Simulation summary

Fe4WV5 (P4/mmm, #123) by GGA-PBEsol (remark: doubtful) → density of states within about 0.2 eV of the Fermi level 1.141 states/eV per atom, spin polarisation near the Fermi level 44.07 %
Mg4Hg3CdS2Se6 (Cm, #8) by r2SCAN meta-GGA → calculated smallest direct gap 0.702 eV
PuGe2 (C2/c, #15), uniaxial strain ε = +1.5% along [001] by GGA-PBEsol (remark: doubtful: the cells may differ in a second way, such as a distortion that only some of them made, so their differences needn't come from the stated change) → mean transverse strain -0.593 %
ordered Ta1.5Nb0.5Ru (P-1, #2) by r2SCAN meta-GGA → density 14.05 g/cm³, mean distance to the nearest neighbour 2.731 Å, lattice constant a 5.361 Å, lattice constant b 6.293 Å, lattice constant c 6.480 Å
Mn2V3Pt2Ni3 (P4/mmm) by GGA-PBEsol (remark: doubtful: a reported test of magnetic order or of stability may not show what is said of it) → net magnetic moment 0.72 μB/atom
Al2Co2Ir2ReHf (P-4m2, #115) by MACE-MPA-0 (machine-learned potential) → shear modulus (Hill average) 73.77 GPa, Young's modulus (Hill average) 199.4 GPa, elastic constant C11 300.2 GPa, elastic constant C12 145.6 GPa, elastic constant C13 211.3 GPa, elastic constant C33 300.9 GPa
NaAg2YCl6 (R3) by r2SCAN meta-GGA → calculated band gap 3.33 eV
W2TiTa3C3 (P3m1, #156) by BEEF-vdW → volume 13.3 Å³/atom
GaIrRuCr (R3m, #160), uniaxial strain ε = +1% along [1-100] by GGA-PBEsol (remark: doubtful: the average over energy may be far from the value at the Fermi level itself, and can even change the other way) → density of states within about 0.4 eV of the Fermi level 0.523 states/eV per atom
InGeP (R3m, #160) by r2SCAN meta-GGA → density 5.209 g/cm³, mean distance to the nearest neighbour 2.651 Å, lattice constant a 3.618 Å, lattice constant c 18.43 Å, mean distance from the In site to its 14 nearest neighbours 3.463 Å
Al2Ir3Mo (P4/mmm, #123) by SCAN → calculated band gap 0.00 eV
Ag6PNbS8 (P-4m2, #115) by GGA-PBEsol → volume 28.3 Å³/atom
Sn2GeSiN4 (I-42m, #121) by PET-OMat-S (machine-learned potential) → volume 13.7 Å³/atom
ordered NiGe0.5Si0.5 (P21/m, #11), +2% (001) biaxial strain by WC → density of states within about 0.2 eV of the Fermi level 0.267 states/eV per atom, energy relative to the unstrained cell 8.319 meV/atom, mean in-plane stress, positive in tension 5.054 GPa
SrGe2Br6 (C2/m, #12) by r2SCAN+rVV10 → density 4.141 g/cm³, mean distance to the nearest neighbour 2.825 Å, lattice constant a 17.20 Å, lattice constant b 4.177 Å, lattice constant c 8.035 Å, β of the conventional cell 98.20 °
calcium stannate (R-3, #148) by GLLB-SC → mean electron effective mass 0.45 m_e